Task: estimate the r2SCAN result for an O atom (bonded to 3 In and 1 Ga; 3.94 Å from the defect) at an O vacancy (charge 0; the missing O was bonded to 2 In and 2 Zn; nearest metals Zn at 1.7 Å, In at 1.9 Å, In at 2.1 Å, Zn at 2.6 Å and Zn at 3.2 Å) in non-crystalline InGaZnO4 formed by cooling at 270 kelvin per picosecond (remark: such values missed their lab check; a learned potential made the glass; the sign means little, as η is near 1).
Answer: oxygen-17 quadrupolar coupling C_Q 3.11 MHz and electric-field-gradient (EFG) asymmetry η 0.91